When tetragonal CuNi4Co4 (I4/mmm, No. 139) is calculated with r2SCAN, the bulk modulus is 206 GPa.
When ScHf3N4 (R-3m) is calculated with LDA, the magnetic moment is 0.00 μB/atom.